First-principles data

alpha-quartz SiO2 (P3_221), Se-for-O substitution (Se_O), charge +1, spin 1/2, about C1 symmetry, nucleus: O with 2 Si at 1.62 Å, 3.12 Å from the atom with the most spin
functional: r2SCAN on HSE06 geometries
¹⁷O quadrupole coupling constant: -5.08 MHz
Voronoi spin population of the atom: 0.033 electrons

monoclinic HfO2 (P2_1/c), W at an interstitial site (W_i), charge +1, spin 1/2, about C1 symmetry, nucleus: O with 4 Hf at 2.15 to 2.42 Å and 1 W at 2.20 Å, 2.2 Å from the atom with the most spin
functional: r2SCAN on HSE06 geometries
¹⁷O quadrupole coupling constant: -2.33 MHz
Voronoi spin population of the atom: 0.030 electrons